Relaxed structures from a DFT study of Rh on Si's site in SiC (F-43m); 3C polytype

They can include metastable forms, forms that only their symmetry keeps from distorting, and reference structures, such as a clean host or a free molecule. Many lattices were held, and may come from another functional. Learned potentials proposed many of the starting structures, and made any amorphous part.

A supercell with the defect (108 C, 1 Rh and 107 Si atoms, net moment 1 μB), relaxed in HSE06:
216
Lattice="0 13.0701 0 -13.0701 0 0 0 0 13.0701" pbc="T T T"
Si -4.357 -0.001 0.001
Si -6.534 2.179 -0.001
Si -2.191 2.19 0.012
Si -4.359 4.36 0.001
Si -10.891 6.536 -0.001
Si -6.536 6.534 0
Si -2.179 6.535 0
Si -8.71 8.71 0.001
Si -4.366 8.704 0.001
Si -0.001 8.713 0.001
Si -10.88 10.879 0.011
Si -6.535 10.891 0
Si -2.201 10.87 0.007
Rh -0.011 13.058 0.01
C -7.624 1.09 1.089
C -3.27 1.087 1.095
C -11.917 1.152 1.125
C -9.79 3.28 1.086
C -5.446 3.268 1.09
C -1.091 3.271 1.091
C -11.981 5.446 1.089
C -7.621 5.449 1.09
C -3.269 5.447 1.09
C -9.802 7.624 1.09
C -5.452 7.618 1.091
C -1.09 7.624 1.09
C -11.983 9.801 1.095
C -7.623 9.801 1.09
C -3.288 9.782 1.096
C -9.798 11.979 1.091
C -5.446 11.979 1.091
C -1.184 11.888 1.186
Si -6.535 0 2.179
Si -8.711 2.181 2.175
Si -4.359 2.178 2.181
Si -0.012 2.189 2.192
Si -10.889 4.359 2.175
Si -6.536 4.357 2.179
Si -2.181 4.36 2.181
Si -8.713 6.535 2.179
Si -4.359 6.533 2.181
Si 0 6.535 2.179
Si -10.892 8.711 2.181
Si -6.537 8.711 2.181
Si -2.184 8.707 2.184
Si -8.71 10.889 2.181
Si -4.363 10.886 2.184
Si -0.007 10.87 2.201
Si -10.88 13.058 2.192
Si -2.201 13.064 2.202
C -9.797 1.092 3.272
C -5.448 1.09 3.27
C -1.095 1.087 3.271
C -11.978 3.273 3.272
C -7.624 3.268 3.267
C -3.268 3.268 3.268
C -9.802 5.446 3.267
C -5.447 5.445 3.269
C -1.09 5.447 3.269
C -11.981 7.622 3.269
C -7.626 7.623 3.269
C -3.272 7.619 3.272
C -9.802 9.802 3.268
C -5.451 9.798 3.272
C -1.096 9.781 3.289
C -11.983 11.975 3.271
C -7.623 11.98 3.269
C -3.289 11.975 3.289
Si -4.367 0 4.367
Si -0.001 -0.001 4.357
Si -10.891 2.179 4.358
Si -6.536 2.18 4.356
Si -2.181 2.178 4.359
Si -8.712 4.358 4.355
Si -4.358 4.357 4.358
Si -0.002 4.36 4.359
Si -10.89 6.534 4.356
Si -6.536 6.534 4.358
Si -2.181 6.533 4.359
Si -8.713 8.712 4.358
Si -4.359 8.711 4.359
Si -0.001 8.703 4.367
Si -10.892 10.889 4.359
Si -6.537 10.889 4.359
Si -2.184 10.886 4.363
Si -8.71 13.069 4.359
C -11.981 1.089 5.444
C -7.623 1.091 5.446
C -3.27 1.09 5.448
C -9.801 3.269 5.444
C -5.446 3.268 5.446
C -1.09 3.268 5.446
C -11.98 5.447 5.446
C -7.624 5.446 5.446
C -3.269 5.445 5.447
C -9.802 7.624 5.446
C -5.447 7.623 5.447
C -11.981 9.8 5.448
C -7.626 9.801 5.447
C -9.802 11.98 5.446
C -1.091 11.979 5.446
C -1.091 7.618 5.452
C -3.272 9.798 5.451
C -5.452 11.979 5.452
Si -10.891 0.001 6.534
Si -6.536 0 6.536
Si -2.179 0 6.535
Si -8.711 2.181 6.533
Si -4.357 2.18 6.536
Si 0.001 2.179 6.534
Si -10.89 4.359 6.533
Si -6.535 4.358 6.535
Si -2.179 4.358 6.536
Si -8.712 6.535 6.534
Si -4.358 6.534 6.536
Si 0 6.534 6.536
Si -10.89 8.714 6.536
Si -6.536 8.712 6.536
Si -2.181 8.711 6.537
Si -8.713 10.891 6.535
Si -4.359 10.889 6.537
Si 0 10.891 6.535
C -9.799 1.092 7.62
C -5.446 1.091 7.623
C -1.089 1.09 7.624
C -11.978 3.271 7.62
C -7.623 3.269 7.623
C -3.268 3.268 7.624
C -9.801 5.447 7.623
C -5.446 5.446 7.624
C -1.09 5.449 7.621
C -11.979 7.624 7.623
C -7.624 7.624 7.624
C -3.269 7.623 7.626
C -9.802 9.802 7.624
C -5.447 9.801 7.625
C -1.09 9.801 7.623
C -11.98 11.981 7.624
C -7.621 11.98 7.621
C -3.269 11.98 7.623
Si -13.068 0.002 8.711
Si -8.705 0.003 8.705
Si -10.886 2.184 8.704
Si -6.533 2.181 8.711
Si -2.175 2.182 8.711
Si -13.067 4.364 8.706
Si -8.711 4.36 8.711
Si -4.356 4.358 8.712
Si -10.89 6.537 8.711
Si -6.534 6.535 8.712
Si -2.179 6.535 8.713
Si -8.712 8.714 8.712
Si -4.358 8.712 8.713
Si -0.001 8.71 8.71
Si -10.888 10.895 8.711
Si -6.535 10.891 8.713
Si -2.181 10.889 8.709
Si -4.36 13.069 8.71
C -11.974 1.096 9.79
C -7.62 1.092 9.799
C -3.272 1.092 9.796
C -9.799 3.271 9.799
C -5.444 3.269 9.801
C -1.086 3.28 9.79
C -7.623 5.447 9.801
C -3.267 5.446 9.802
C -11.978 5.45 9.799
C -9.801 7.625 9.801
C -5.446 7.624 9.802
C -1.09 7.624 9.802
C -11.977 9.797 9.796
C -7.624 9.802 9.802
C -3.268 9.802 9.802
C -9.789 11.984 9.789
C -5.446 11.98 9.802
C -1.091 11.979 9.798
Si -10.874 0.021 10.874
Si -6.534 0.001 10.891
Si -13.049 2.195 10.874
Si -8.704 2.184 10.886
Si -4.358 2.179 10.891
Si -10.886 4.365 10.886
Si -6.533 4.359 10.89
Si -2.175 4.359 10.889
Si -8.711 6.537 10.89
Si -4.356 6.534 10.89
Si 0.001 6.536 10.891
Si -10.891 8.712 10.891
Si -6.535 8.714 10.89
Si -2.181 8.711 10.892
Si -8.711 10.895 10.888
Si -4.359 10.889 10.892
Si -0.011 10.879 10.879
Si -2.192 13.058 10.879
C -1.124 1.153 11.915
C -11.914 11.947 11.914
C -9.79 1.096 11.974
C -5.444 1.089 11.981
C -11.974 3.279 11.974
C -7.62 3.271 11.978
C -3.272 3.273 11.978
C -5.446 5.447 11.98
C -1.089 5.446 11.981
C -9.799 5.45 11.978
C -11.981 7.626 11.981
C -7.623 7.624 11.979
C -3.269 7.622 11.981
C -9.796 9.797 11.977
C -5.448 9.8 11.981
C -1.095 9.801 11.983
C -7.624 11.981 11.981
C -3.27 11.975 11.983
Si -10.875 2.194 13.049
Si -8.711 0.002 13.068
Si -13.068 4.359 13.068
Si -8.706 4.364 13.067
